First-principles data

Q: What does PBEsol+DMFT give for TiAu2 in I4/mmm?
A: The largest paramagnetic-state d-shell local moment at long times is 0.426 Bohr magnetons and the maximum instantaneous local moment of a d shell is 1.687 Bohr magnetons.

Q: What does PBEsol give for a neutral lead vacancy defect (next to 3 Se and 3 Te) in Pb3SeTe2 in P-1 (periodic cell with 24 atoms)?
A: The mean outward relaxation of the nearest neighbours around the defect is 0.001 Å and the largest displacement of a host atom is 0.205 Å.

Task: estimate the PET-MAD-S 1.6 (machine-learned potential) result for Ca6Si2NF in Fm-3m.
Answer: Hill-averaged Poisson ratio 0.152, polycrystalline longitudinal sound velocity 6.644 km s⁻¹, polycrystalline transverse sound velocity 4.256 km s⁻¹ and Debye temperature derived from elastic moduli 499.9 K

Q: What does r2SCAN give for a neutral Cr interstitial in CsMnCrF6 in P312 (27-atom cell)?
A: The total magnetization of the cell is 30 Bohr magnetons and the largest single-site spin moment (m_max) is 4.604 Bohr magnetons.